Relaxed structures from a DFT study of Nb on Si's site at the Si core of the Frank partial of vacancy type in SiC (P63mc)

They can include metastable forms and reference structures, such as a clean host or a free molecule. Learned potentials proposed many of the starting structures, and made any amorphous part.

The defect in the dipole's cell (C360NbSi359, charge +1), relaxed in r2SCAN:
720
Lattice="15.9459 -19.0004 0.0069 16.0182 19.0004 0.1043 0 0 12.3107" pbc="T T T"
C 15.934 -9.076 0.031
Si 19.471 -8.436 0.047
C 14.195 -6.491 0.05
C 21.251 -8.995 0.051
Si 24.796 -8.042 0.065
C 19.479 -6.546 0.068
Si 15.98 -5.931 0.066
Si 21.231 -5.869 0.069
C 16.031 -4.06 0.099
C 21.248 -4 0.086
C 10.71 -3.709 0.066
Si 17.793 -3.438 0.102
Si 12.549 -3.337 0.1
C 17.874 -1.564 0.138
Si 21.335 -0.913 0.12
C 8.988 2.863 0.118
C 19.473 3.428 0.137
Si 21.221 4.01 0.12
Si 16.024 4.058 0.144
C 10.686 5.604 0.114
Si 7.116 5.745 0.066
C 16.006 5.931 0.118
C 21.265 5.863 0.097
Si 12.454 6.373 0.116
Si 17.764 6.576 0.109
C 7.125 7.654 0.064
C 12.466 8.253 0.095
C 17.766 8.466 0.089
Si 10.657 8.679 0.086
Si 15.989 9.079 0.089
C 10.661 10.563 0.066
C 12.693 -1.512 0.18
Si 10.981 -0.871 0.231
Si 16.13 -0.935 0.151
C 16.119 0.93 0.178
C 21.219 0.915 0.228
Si 14.383 1.55 0.199
Si 19.499 1.558 0.182
C 14.288 3.41 0.156
Si 10.731 3.744 0.151
C 11.044 0.917 0.289
Si 9.223 1.022 0.396
Si 6.357 0.231 1.224
C 4.494 -0.357 1.348
C 25.292 0.402 1.279
C 7.999 -3.318 1.407
C 2.629 -2.902 1.449
Si 4.459 -2.305 1.421
Si 0.797 0.324 1.432
C 16.783 -16.754 1.475
C 18.616 -14.2 1.522
C 13.227 -14.044 1.507
Si 15.03 -13.49 1.517
Si 20.405 -13.518 1.548
C 15.037 -11.573 1.545
C 9.725 -11.109 1.522
Si 13.281 -10.828 1.539
C 7.943 -8.388 1.504
Si 11.512 -8.15 1.54
C 6.165 -5.674 1.478
Si 7.97 -5.223 1.463
Si 24.227 -1.152 1.471
C 30.899 -0.308 1.55
Si 27.228 0.531 1.505
C 6.349 2.285 1.48
Si 2.666 2.878 1.472
C 20.399 -11.588 1.574
Si 18.606 -10.996 1.562
C 18.597 -9.095 1.581
C 13.263 -8.936 1.557
C 23.922 -8.746 1.601
Si 16.828 -8.458 1.576
Si 22.116 -8.306 1.595
C 16.845 -6.567 1.601
C 22.116 -6.433 1.607
C 11.519 -6.268 1.557
Si 18.609 -5.936 1.61
Si 13.338 -5.834 1.59
Si 23.861 -5.71 1.602
C 18.649 -4.061 1.636
C 13.398 -3.984 1.635
C 23.84 -3.876 1.598
Si 15.182 -3.419 1.644
Si 20.396 -3.401 1.632
Si 9.818 -3.012 1.608
Si 25.512 -2.998 1.586
C 29.114 -2.937 1.576
C 27.362 2.509 1.573
Si 29.193 3.024 1.584
Si 8.037 3.306 1.631
Si 23.844 3.78 1.573
C 8.027 5.217 1.617
C 23.923 5.631 1.597
Si 25.742 5.992 1.605
Si 9.774 6.095 1.645
Si 20.407 6.515 1.638
C 9.794 7.981 1.627
Si 7.98 8.373 1.605
C 15.121 8.423 1.633
C 20.414 8.395 1.621
Si 23.991 8.723 1.612
Si 13.327 8.939 1.63
Si 18.652 9.08 1.624
C 13.318 10.84 1.609
C 18.64 10.978 1.607
Si 11.51 11.294 1.603
Si 22.201 11.417 1.603
Si 16.857 11.633 1.605
C 11.497 13.212 1.591
C 16.842 13.555 1.587
Si 13.221 14.083 1.586
Si 18.64 14.174 1.579
Si 14.979 16.752 1.563
C 15.279 -1.554 1.689
C 20.498 -1.539 1.669
Si 13.549 -0.916 1.718
Si 18.727 -0.933 1.68
C 13.567 0.926 1.749
C 18.684 0.931 1.725
Si 16.946 1.564 1.717
C 11.677 3.32 1.702
C 16.887 3.44 1.686
C 22.058 3.377 1.655
Si 13.406 3.989 1.692
Si 18.628 4.063 1.676
C 13.369 5.841 1.659
C 18.635 5.936 1.651
Si 15.121 6.537 1.654
C 9.951 -1.18 1.8
Si 11.827 1.506 1.803
Si 22.093 1.526 1.755
C 8.765 -0.07 2.044
C 7.283 -0.56 2.61
Si 7.181 -2.51 2.901
Si 3.57 0.306 2.921
C 14.043 -16.694 3.015
Si 15.879 -16.097 3.02
Si 8.845 -7.849 3.042
C 8.832 -5.951 3.02
Si 5.313 -4.946 3.009
C 5.346 -3.003 2.97
C 1.722 -0.325 2.961
Nb 24.481 1.061 2.983
C 3.587 2.237 3.002
Si 5.405 2.908 3.028
C 15.912 -14.174 3.051
Si 17.713 -13.556 3.064
Si 12.374 -13.312 3.05
C 17.715 -11.637 3.094
C 12.373 -11.398 3.073
Si 15.94 -10.971 3.088
Si 21.263 -10.885 3.121
Si 10.631 -10.574 3.063
C 15.934 -9.075 3.108
C 21.251 -8.994 3.128
C 10.597 -8.683 3.072
Si 14.176 -8.369 3.101
Si 19.473 -8.432 3.125
Si 24.796 -8.042 3.141
C 14.196 -6.491 3.126
C 19.485 -6.539 3.146
C 24.798 -6.165 3.138
Si 15.981 -5.931 3.143
Si 21.239 -5.859 3.149
Si 10.66 -5.573 3.095
Si 26.524 -5.278 3.136
C 10.71 -3.709 3.143
Si 23.006 -3.3 3.14
C 26.497 -3.334 3.13
Si 28.172 -2.34 3.112
C 23.22 -1.314 3.124
C 28.075 -0.275 3.071
Si 29.982 0.355 3.089
C 24.643 3.087 3.127
Si 26.546 3.292 3.128
C 5.382 4.871 3.08
C 26.583 5.218 3.145
Si 7.116 5.745 3.143
Si 23.069 6.327 3.146
C 7.125 7.654 3.142
C 23.074 8.201 3.15
C 10.66 10.564 3.144
C 21.303 10.848 3.145
C 15.973 10.982 3.148
Si 14.174 11.55 3.144
Si 19.537 11.588 3.142
C 14.148 13.492 3.127
C 19.529 13.508 3.122
Si 15.931 14.186 3.123
C 15.906 16.116 3.103
Si 17.732 16.75 3.09
C 16.032 -4.059 3.177
C 21.266 -3.977 3.166
Si 17.794 -3.437 3.18
Si 12.549 -3.337 3.177
C 17.877 -1.562 3.216
Si 16.132 -0.935 3.229
Si 21.357 -0.895 3.206
C 8.987 2.863 3.196
C 14.29 3.41 3.235
C 19.48 3.429 3.219
Si 10.731 3.744 3.229
Si 21.233 3.998 3.205
Si 16.026 4.058 3.223
C 10.686 5.604 3.192
C 16.007 5.931 3.196
C 21.27 5.854 3.179
Si 12.454 6.374 3.194
Si 17.765 6.575 3.188
C 12.465 8.253 3.173
C 17.766 8.466 3.167
Si 10.657 8.679 3.164
Si 21.318 8.959 3.156
Si 15.989 9.079 3.167
C 12.692 -1.512 3.258
Si 10.98 -0.871 3.309
C 16.124 0.93 3.26
C 21.263 0.933 3.312
Si 14.386 1.55 3.278
Si 19.519 1.565 3.267
C 11.043 0.917 3.367
Si 9.222 1.022 3.474
Si 6.356 0.231 4.301
C 4.494 -0.357 4.426
Si 7.97 -5.223 4.541
C 7.999 -3.318 4.484
C 2.629 -2.901 4.526
Si 4.459 -2.305 4.498
Si 0.799 0.324 4.511
C 16.785 -16.753 4.553
C 18.617 -14.2 4.599
C 13.23 -14.043 4.585
Si 15.031 -13.489 4.594
Si 20.406 -13.518 4.626
C 15.038 -11.572 4.621
C 9.727 -11.106 4.599
Si 18.606 -10.996 4.639
Si 13.281 -10.828 4.615
C 13.263 -8.936 4.632
C 7.943 -8.388 4.581
Si 11.511 -8.15 4.617
C 11.519 -6.268 4.634
C 6.165 -5.673 4.556
C 30.903 -0.307 4.631
Si 27.273 0.508 4.633
C 6.348 2.285 4.558
Si 2.667 2.878 4.55
Si 14.981 16.752 4.642
C 20.399 -11.587 4.651
C 18.597 -9.095 4.657
C 23.922 -8.745 4.678
Si 16.829 -8.457 4.653
Si 22.116 -8.306 4.672
C 16.845 -6.567 4.678
C 22.117 -6.433 4.685
Si 18.61 -5.935 4.688
Si 13.338 -5.834 4.667
Si 23.862 -5.712 4.677
C 18.652 -4.06 4.712
C 13.398 -3.985 4.712
C 23.844 -3.88 4.677
Si 15.182 -3.419 4.721
Si 20.399 -3.399 4.713
Si 9.817 -3.012 4.685
Si 25.516 -3.007 4.679
C 29.116 -2.937 4.655
C 20.506 -1.535 4.743
Si 24.256 -1.148 4.723
C 25.394 0.333 4.679
C 27.372 2.505 4.662
Si 29.198 3.025 4.666
Si 8.037 3.306 4.709
Si 23.856 3.807 4.687
C 8.027 5.217 4.695
C 23.924 5.647 4.685
C 13.369 5.841 4.737
C 18.637 5.935 4.73
Si 25.745 5.998 4.69
Si 9.774 6.096 4.722
Si 15.121 6.537 4.731
Si 20.409 6.514 4.718
C 9.794 7.981 4.705
Si 7.98 8.373 4.683
C 15.121 8.423 4.71
C 20.415 8.394 4.699
Si 23.991 8.724 4.69
Si 13.327 8.939 4.708
Si 18.652 9.08 4.702
C 13.318 10.841 4.687
C 18.641 10.978 4.685
Si 11.51 11.294 4.681
Si 22.201 11.418 4.681
Si 16.857 11.633 4.683
C 11.497 13.214 4.669
C 16.842 13.556 4.664
Si 13.222 14.083 4.664
Si 18.64 14.174 4.657
C 15.278 -1.555 4.765
Si 13.549 -0.916 4.795
Si 18.734 -0.933 4.756
C 13.567 0.925 4.827
C 18.702 0.931 4.806
Si 16.956 1.564 4.796
C 11.677 3.32 4.78
C 16.892 3.44 4.764
C 22.078 3.367 4.755
Si 13.406 3.989 4.769
Si 18.633 4.062 4.758
C 9.95 -1.181 4.877
Si 11.827 1.506 4.881
Si 22.16 1.526 4.877
C 8.764 -0.07 5.121
C 7.283 -0.56 5.688
C 5.346 -3.002 6.048
Si 7.181 -2.51 5.978
C 1.723 -0.325 6.04
Si 3.57 0.306 5.999
Si 24.551 1.254 6.029
C 14.047 -16.694 6.096
Si 15.88 -16.097 6.099
C 15.913 -14.173 6.129
Si 17.713 -13.555 6.142
Si 12.38 -13.301 6.129
Si 10.634 -10.57 6.141
C 10.598 -8.681 6.149
Si 8.845 -7.848 6.119
C 8.832 -5.95 6.097
Si 5.313 -4.946 6.087
C 3.587 2.237 6.08
Si 5.405 2.908 6.105
C 17.715 -11.636 6.171
C 12.379 -11.39 6.151
Si 15.94 -10.97 6.165
Si 21.263 -10.886 6.199
C 15.934 -9.075 6.185
C 21.251 -8.995 6.206
Si 14.176 -8.369 6.178
Si 19.471 -8.435 6.203
Si 24.797 -8.042 6.218
C 14.195 -6.491 6.203
C 19.48 -6.546 6.224
C 24.799 -6.166 6.214
Si 15.981 -5.931 6.22
Si 21.233 -5.868 6.228
Si 10.66 -5.573 6.172
Si 26.526 -5.277 6.218
C 21.253 -3.998 6.245
C 10.71 -3.709 6.22
Si 22.988 -3.326 6.228
C 26.504 -3.342 6.216
Si 28.178 -2.342 6.196
C 23.152 -1.428 6.221
C 28.113 -0.278 6.17
Si 29.991 0.353 6.179
C 24.687 3.081 6.2
Si 26.549 3.321 6.211
C 5.382 4.871 6.158
C 26.595 5.239 6.223
Si 7.116 5.745 6.221
Si 23.067 6.338 6.229
C 7.125 7.654 6.219
C 23.073 8.208 6.229
C 17.766 8.466 6.244
Si 10.657 8.679 6.242
Si 21.318 8.961 6.234
Si 15.989 9.079 6.245
C 10.661 10.563 6.222
C 21.303 10.85 6.222
C 15.973 10.982 6.225
Si 14.174 11.55 6.222
Si 19.537 11.589 6.22
C 14.148 13.492 6.206
C 19.528 13.508 6.2
Si 15.931 14.186 6.201
C 15.907 16.116 6.182
Si 17.732 16.75 6.168
C 16.032 -4.06 6.253
Si 17.794 -3.437 6.257
Si 12.548 -3.338 6.255
C 17.877 -1.563 6.289
C 12.691 -1.512 6.335
Si 16.132 -0.936 6.304
Si 21.361 -0.912 6.296
C 16.125 0.929 6.334
Si 19.549 1.558 6.349
C 8.987 2.863 6.274
C 14.291 3.409 6.312
C 19.488 3.425 6.299
Si 10.731 3.744 6.306
Si 21.238 4 6.296
Si 16.026 4.058 6.3
C 10.686 5.604 6.269
C 16.007 5.931 6.273
C 21.271 5.856 6.259
Si 12.454 6.374 6.271
Si 17.765 6.575 6.266
C 12.465 8.253 6.251
Si 10.98 -0.871 6.386
C 11.042 0.917 6.444
C 21.309 0.922 6.408
Si 14.387 1.55 6.354
Si 9.222 1.022 6.551
Si 6.357 0.231 7.379
C 4.494 -0.357 7.504
C 16.785 -16.753 7.632
C 6.165 -5.672 7.633
Si 7.97 -5.223 7.618
C 7.999 -3.317 7.562
C 2.63 -2.901 7.604
Si 4.459 -2.305 7.576
Si 0.8 0.323 7.592
C 25.28 0.451 7.596
C 6.348 2.285 7.635
Si 2.667 2.878 7.628
C 18.617 -14.2 7.677
C 13.231 -14.04 7.662
Si 15.032 -13.488 7.672
Si 20.406 -13.518 7.704
C 15.039 -11.571 7.699
C 20.399 -11.588 7.729
C 9.728 -11.1 7.677
Si 18.606 -10.997 7.717
Si 13.284 -10.824 7.694
C 18.596 -9.096 7.735
C 13.263 -8.933 7.71
Si 16.828 -8.458 7.731
C 7.944 -8.385 7.659
Si 11.512 -8.149 7.695
C 11.519 -6.267 7.711
Si 13.338 -5.834 7.745
C 29.118 -2.939 7.736
Si 24.233 -1.11 7.732
C 30.909 -0.308 7.714
Si 27.212 0.525 7.679
C 27.368 2.517 7.736
Si 29.193 3.026 7.743
C 11.498 13.21 7.749
C 16.842 13.556 7.742
Si 13.222 14.082 7.744
Si 18.64 14.174 7.735
Si 14.982 16.752 7.722
C 23.923 -8.747 7.756
Si 22.116 -8.308 7.75
C 16.843 -6.568 7.756
C 22.117 -6.438 7.763
Si 18.607 -5.938 7.765
Si 23.866 -5.717 7.758
C 18.646 -4.063 7.79
C 13.398 -3.985 7.789
C 23.848 -3.895 7.758
Si 15.181 -3.419 7.798
Si 20.393 -3.404 7.79
Si 9.818 -3.012 7.763
Si 25.503 -2.984 7.755
C 15.277 -1.555 7.841
C 20.489 -1.541 7.822
Si 18.728 -0.936 7.833
Si 8.037 3.306 7.787
C 16.891 3.44 7.84
C 22.085 3.365 7.836
Si 23.869 3.808 7.755
Si 13.405 3.989 7.845
Si 18.633 4.06 7.834
C 8.027 5.217 7.773
C 23.928 5.65 7.754
C 13.368 5.841 7.814
C 18.636 5.935 7.807
Si 25.75 6.005 7.766
Si 9.774 6.095 7.8
Si 15.121 6.537 7.808
Si 20.407 6.516 7.795
C 9.795 7.98 7.783
Si 7.98 8.372 7.76
C 15.121 8.423 7.787
C 20.414 8.396 7.776
Si 23.992 8.728 7.768
Si 13.327 8.939 7.785
Si 18.651 9.081 7.779
C 13.319 10.839 7.765
C 18.64 10.978 7.762
Si 11.511 11.293 7.76
Si 22.201 11.419 7.759
Si 16.857 11.633 7.761
Si 13.549 -0.917 7.871
C 13.566 0.925 7.902
C 18.701 0.929 7.876
Si 16.957 1.564 7.868
C 11.676 3.32 7.856
C 9.951 -1.181 7.955
Si 11.826 1.506 7.957
Si 22.168 1.523 8.008
C 8.765 -0.07 8.199
C 7.283 -0.56 8.766
Si 24.471 1.283 9.042
C 5.347 -3.002 9.125
Si 7.182 -2.51 9.056
C 1.724 -0.325 9.118
Si 3.571 0.306 9.077
C 14.042 -16.694 9.172
Si 15.877 -16.098 9.176
C 15.912 -14.173 9.207
Si 17.713 -13.556 9.22
Si 12.38 -13.298 9.206
C 17.715 -11.637 9.249
C 12.381 -11.386 9.229
Si 15.941 -10.97 9.244
Si 10.635 -10.569 9.219
C 10.598 -8.679 9.228
Si 8.846 -7.848 9.198
C 8.832 -5.949 9.176
Si 5.313 -4.946 9.165
C 28.068 -0.274 9.229
Si 29.971 0.354 9.248
C 3.587 2.237 9.158
Si 5.405 2.908 9.183
C 5.382 4.871 9.236
Si 17.733 16.75 9.246
Si 21.263 -10.886 9.277
C 15.934 -9.075 9.264
C 21.251 -8.997 9.284
Si 14.176 -8.368 9.257
Si 19.471 -8.436 9.28
Si 24.798 -8.046 9.297
C 14.194 -6.491 9.282
C 19.479 -6.547 9.301
C 24.801 -6.173 9.295
Si 15.979 -5.932 9.298
Si 21.233 -5.869 9.304
Si 10.661 -5.572 9.251
Si 26.523 -5.275 9.294
C 16.029 -4.061 9.331
C 21.251 -4 9.321
C 10.71 -3.709 9.298
Si 17.79 -3.439 9.334
Si 12.549 -3.338 9.332
Si 22.988 -3.322 9.293
C 26.497 -3.342 9.29
Si 28.165 -2.339 9.269
C 23.149 -1.423 9.274
C 24.692 3.099 9.269
Si 26.542 3.326 9.282
C 26.598 5.245 9.299
C 10.686 5.603 9.347
Si 7.116 5.745 9.299
C 16.005 5.931 9.35
C 21.269 5.858 9.334
Si 23.067 6.336 9.302
Si 12.455 6.373 9.349
Si 17.763 6.575 9.342
C 7.125 7.654 9.297
C 23.073 8.208 9.305
C 12.466 8.252 9.328
C 17.765 8.466 9.321
Si 10.658 8.677 9.319
Si 21.318 8.962 9.311
Si 15.988 9.079 9.322
C 10.662 10.56 9.299
C 21.303 10.85 9.3
C 15.973 10.981 9.303
Si 14.175 11.549 9.3
Si 19.537 11.589 9.298
C 14.149 13.491 9.284
C 19.529 13.508 9.277
Si 15.932 14.186 9.279
C 15.908 16.115 9.261
C 17.869 -1.565 9.366
C 12.693 -1.512 9.413
Si 16.128 -0.935 9.381
Si 21.35 -0.913 9.368
C 16.12 0.93 9.406
Si 14.384 1.55 9.428
Si 19.525 1.556 9.428
C 8.987 2.863 9.351
C 14.288 3.41 9.388
C 19.483 3.426 9.375
Si 10.731 3.744 9.384
Si 21.235 4 9.367
Si 16.023 4.058 9.375
Si 10.981 -0.871 9.464
C 11.043 0.917 9.522
C 21.261 0.917 9.494
Si 9.223 1.022 9.628
Si 6.357 0.231 10.457
C 7.999 -3.317 10.64
C 4.495 -0.357 10.582
C 25.245 0.462 10.614
C 16.783 -16.754 10.709
C 13.23 -14.041 10.74
Si 15.03 -13.489 10.75
C 7.943 -8.386 10.737
C 6.165 -5.673 10.711
Si 7.97 -5.223 10.696
C 2.63 -2.902 10.682
Si 4.46 -2.305 10.654
Si 0.796 0.323 10.666
Si 27.181 0.53 10.74
C 6.349 2.285 10.713
Si 2.666 2.878 10.706
C 18.616 -14.2 10.755
Si 20.405 -13.519 10.781
C 15.039 -11.572 10.777
C 20.399 -11.588 10.807
C 9.728 -11.101 10.754
Si 18.606 -10.997 10.795
Si 13.283 -10.824 10.772
C 18.596 -9.097 10.813
C 13.263 -8.933 10.789
C 23.923 -8.747 10.835
Si 16.827 -8.459 10.809
Si 22.116 -8.308 10.827
Si 11.512 -8.149 10.774
C 16.842 -6.569 10.834
C 22.117 -6.438 10.84
C 11.519 -6.267 10.79
Si 18.606 -5.939 10.842
Si 13.338 -5.834 10.823
Si 23.865 -5.717 10.832
C 23.845 -3.895 10.83
Si 9.818 -3.012 10.841
Si 25.498 -2.981 10.827
C 29.114 -2.937 10.81
Si 24.225 -1.107 10.774
C 30.899 -0.309 10.785
C 27.361 2.517 10.811
Si 29.187 3.025 10.818
Si 23.864 3.808 10.819
C 23.926 5.65 10.83
Si 25.749 6.004 10.841
Si 7.98 8.372 10.839
Si 23.991 8.726 10.846
C 13.319 10.839 10.842
C 18.64 10.979 10.84
Si 11.511 11.292 10.836
Si 22.201 11.418 10.836
Si 16.857 11.633 10.838
C 11.498 13.209 10.824
C 16.842 13.555 10.82
Si 13.221 14.082 10.819
Si 18.64 14.174 10.813
Si 14.978 16.752 10.797
C 18.643 -4.065 10.867
C 13.398 -3.985 10.867
Si 15.181 -3.419 10.876
Si 20.388 -3.408 10.863
C 15.278 -1.554 10.921
C 20.478 -1.547 10.894
Si 13.549 -0.916 10.95
Si 18.719 -0.936 10.908
Si 16.942 1.564 10.944
Si 8.037 3.306 10.864
C 11.676 3.32 10.935
C 16.884 3.44 10.916
C 22.078 3.369 10.907
Si 13.405 3.989 10.924
Si 18.626 4.063 10.907
C 8.027 5.217 10.851
C 13.369 5.841 10.892
C 18.634 5.937 10.883
Si 9.775 6.095 10.878
Si 15.121 6.537 10.886
Si 20.406 6.519 10.869
C 9.795 7.98 10.861
C 15.121 8.423 10.865
C 20.413 8.397 10.853
Si 13.327 8.938 10.863
Si 18.651 9.082 10.856
C 9.951 -1.18 11.033
C 13.567 0.926 10.98
C 18.674 0.928 10.95
Si 11.827 1.506 11.035
Si 22.135 1.523 11.063
C 8.765 -0.07 11.277
C 7.284 -0.56 11.843
Si 7.182 -2.51 12.134
Si 24.426 1.278 12.073
C 14.04 -16.695 12.248
Si 5.313 -4.946 12.243
C 5.347 -3.003 12.203
C 1.721 -0.325 12.194
Si 3.57 0.305 12.154
C 3.587 2.237 12.235
Si 15.876 -16.098 12.253
C 15.911 -14.174 12.284
Si 17.712 -13.556 12.298
Si 12.377 -13.301 12.282
C 17.715 -11.637 12.327
C 12.379 -11.389 12.306
Si 15.94 -10.971 12.322
Si 10.633 -10.572 12.297
C 10.598 -8.682 12.306
Si 14.176 -8.369 12.335
Si 8.845 -7.849 12.276
C 8.832 -5.95 12.253
Si 10.66 -5.573 12.328
Si 28.166 -2.342 12.343
C 23.13 -1.427 12.323
C 28.067 -0.276 12.294
Si 29.974 0.355 12.32
Si 5.405 2.908 12.261
C 24.686 3.088 12.336
C 5.381 4.871 12.313
C 15.906 16.116 12.337
Si 17.732 16.75 12.323
Si 21.263 -10.886 12.354
C 24.798 -6.166 12.375
Si 26.525 -5.278 12.367
Si 22.98 -3.325 12.357
C 26.5 -3.346 12.36
Si 26.533 3.32 12.351
C 26.595 5.239 12.376
Si 23.066 6.331 12.378
C 23.074 8.204 12.383
Si 21.318 8.96 12.389
C 21.303 10.849 12.378
C 15.973 10.982 12.381
Si 14.174 11.549 12.377
Si 19.537 11.588 12.375
C 14.148 13.492 12.361
C 19.529 13.508 12.355
Si 15.931 14.186 12.356
